Computed values

r2SCAN gives ReAl2 [I4/mmm, tetragonal] a total magnetic moment per atom of 0.28 μB/atom. r2SCAN predicts that BaNb2O6 [P-1, triclinic] has a total magnetic moment per atom of 0.00 μB/atom. r2SCAN+U+rVV10 gives Mg3Si4O10Cl2 [C2/m, monoclinic] a total magnetic moment per atom of 0.00 μB/atom. r2SCAN+rVV10 gives SrCaHf2O6 [P42/nmc, tetragonal] a total magnetic moment per atom of 0.00 μB/atom. r2SCAN gives NbGeSb [I4/mmm, tetragonal] a total magnetic moment per atom of 0.00 μB/atom. r2SCAN gives Li8HfO6 [P63cm] a total magnetic moment per atom of 0.00 μB/atom. r2SCAN+U predicts that NiNb7V7AsO32 [P1, triclinic] (remark: the magnetic order is undecided) has a total magnetic moment per atom of 0.15 μB/atom. r2SCAN gives CaGe [Pnma] a total magnetic moment per atom of 0.00 μB/atom. r2SCAN+rVV10 predicts that Li2MgCl4 [P4122, tetragonal] has a total magnetic moment per atom of 0.00 μB/atom. HSE06 predicts that BiMg8RhSn14O40 [P1] has a total magnetic moment per atom of 0.00 μB/atom. r2SCAN+rVV10 gives Sn2TeS [P21/m, monoclinic] a total magnetic moment per atom of 0.00 μB/atom. r2SCAN gives Hf4CN2 [C2/m, monoclinic] a total magnetic moment per atom of 0.00 μB/atom. r2SCAN+rVV10 predicts that Na2GeS3 [P21/c, monoclinic] has a total magnetic moment per atom of 0.00 μB/atom. r2SCAN predicts that Y3ScO6 [Ia-3, cubic] has a total magnetic moment per atom of 0.00 μB/atom. r2SCAN+U predicts that LiMg7V15AsO32 [P1] has a total magnetic moment per atom of 0.02 μB/atom. r2SCAN predicts that Mg10Zn10Ge2Si18AsN39 [P1] has a total magnetic moment per atom of 0.00 μB/atom. r2SCANh gives Tl2Cu7Mg16Al7Se32 [P-42m] a total magnetic moment per atom of 0.00 μB/atom. HSE06 gives PbTi8Ge15O48 [P1, triclinic] a total magnetic moment per atom of 0.00 μB/atom. r2SCAN gives NaTaO3 [R-3c, rhombohedral] a total magnetic moment per atom of 0.00 μB/atom. HSE06 gives Sr2TaAs3O12 [P-31m] a total magnetic moment per atom of 0.00 μB/atom. HSE06 gives Si3C4 [P42/mnm, tetragonal] a total magnetic moment per atom of 0.00 μB/atom. r2SCAN predicts that Rb7Ti8O20 [P21/m] (remark: the magnetic order is undecided) has a total magnetic moment per atom of 0.03 μB/atom. r2SCAN gives NbAlB4 [P6/mmm, hexagonal] a total magnetic moment per atom of 0.00 μB/atom. r2SCAN predicts that Ag7V8O24 [C2, monoclinic] (remark: the magnetic order is undecided) has a total magnetic moment per atom of 0.03 μB/atom. r2SCAN predicts that AlZr3Si2Se3 [P21/m] has a total magnetic moment per atom of 0.00 μB/atom. r2SCAN+rVV10 gives Zr2FeNiSb2 [I-42d, tetragonal] a total magnetic moment per atom of 0.00 μB/atom. r2SCAN predicts that Sc7Hf12TiMo4N24 [P1, triclinic] has a total magnetic moment per atom of 0.00 μB/atom. r2SCAN+D4 gives BiZnO2Cl [P4mm] a total magnetic moment per atom of 0.00 μB/atom. r2SCAN gives Hf2Al2C3Bi [R-3m, rhombohedral] a total magnetic moment per atom of 0.00 μB/atom. HSEsol predicts that K5Cu3Hf4O12 [P-62m, hexagonal] has a total magnetic moment per atom of 0.00 μB/atom. r2SCAN predicts that Tl2Cd3ZnO4(BO3)2 [Pbam, orthorhombic] has a total magnetic moment per atom of 0.00 μB/atom. PBEsol gives CeMo6Se6S2 [R-3] a total magnetic moment per atom of 0.00 μB/atom.